Calculations on a (014)-oriented surface of Ti₆TaSnO (space group Pmn2₁, no. 31) with r2SCAN meta-GGA yield a surface formation energy of 1.89 J m⁻².
Calculations on a (112̄)-oriented surface of La₆O₈(O₂) (space group C2/m, no. 12) with r2SCAN meta-GGA yield a surface formation energy of 0.71 J m⁻².